Crystal; Space group; Case; Method; Remark; Result
TaZrWSi6 (tantalum zirconium tungsten silicide); Fmm2; -; PET-MAD-S 1.6 (machine-learned potential); without LO-TO splitting; highest optical phonon frequency at Γ 367 cm⁻¹
Al2Cu2RhPtTi2; P-4m2; -; SCAN; doubtful: the average over energy may be far from the value at the Fermi level itself, and can even change the other way; D(E) averaged from about 0.2 eV below to about 0.2 eV above E_F 0.595 states/eV per atom
ordered AlP0.6Sb0.4; I-4m2; -; PET-OMat-S (machine-learned potential); -; volume 24.3 A^3/atom
NiPtAl2 intermetallic; I-4m2; -; MACE-MPA-0 (machine-learned potential); -; "elastic constant C44 48.59 GPa; Voigt-Reuss-Hill Poisson ratio ν_VRH 0.419"
CdBeSi2P4; I-4; lattice parameters set to BeZnSi2P4 values; DD-PBE0+SOC; -; calculated band gap 1.73 eV
Tl3BiTe4 (thallium bismuth telluride); I4/mmm; -; OFR2; -; D(E) averaged from about 0.2 eV below to about 0.2 eV above E_F 0.500 states/eV per atom
Rh2AgGe (rhodium silver germanide); P4/mmm; -; DFT (PBEsol); -; heat of formation -0.11 eV atom⁻¹
Y2Ba2AsP; Imma; -; DFT (PBEsol); -; D(E) averaged from about 0.4 eV below to about 0.4 eV above E_F 1.034 states/eV per atom
Eu3Bi2 intermetallic; P-3m1; -; HSE12s; -; volume 39.9 A^3/atom
AcSBr; P4/nmm; -; DFT (PBEsol); -; "elastic constant C13 28.43 GPa; elastic constant C33 88.50 GPa; elastic constant C44 11.62 GPa; Voigt-Reuss-Hill Poisson ratio ν_VRH 0.342; polycrystalline longitudinal sound velocity 3.505 km s⁻¹; polycrystalline transverse sound velocity 1.719 km s⁻¹"
Mn5Pt intermetallic; Cmmm; -; DFT (PBEsol); doubtful; "a 3.622 Å; cell parameter along the b axis 10.90 Å; c-axis length 3.574 Å; theoretical density 11.05 g cm⁻³; mean distance to the closest neighbouring atom 2.520 Å"
stannite CZGSe; I-42m; [001], [100] shear strain component = +3.6%; r2SCAN meta-GGA; -; "mean distance to the closest neighbouring atom 2.399 Å; minimum first-shell distance around Se 2.387 Å; longest center-to-vertex distance in the Se coordination polyhedron 2.486 Å"
SnPtS2Se2; C2/m; -1.6% uniaxial strain along [001]; PET-MAD-S 1.6+D3(BJ) (machine-learned potential); -; volume 22.8 A^3/atom
PbCd2MgSSe3; Pm; -; BEEF-vdW; -; heat of formation -0.73 eV atom⁻¹
SrLaAu2P2 (strontium lanthanum gold phosphide); P-3m1; -2.4% [11-20] uniaxial strain; r2SCAN meta-GGA; -; "a 4.298 Å; c-axis length 8.638 Å; theoretical density 8.341 g cm⁻³; mean distance to the closest neighbouring atom 2.715 Å; minimum first-shell distance around La 3.189 Å; longest center-to-vertex distance in the La coordination polyhedron 3.316 Å"
Sr2CdPbTe4 (strontium cadmium lead telluride); P2/m; -; DFT (PBEsol); -; m_e* 0.26 m_e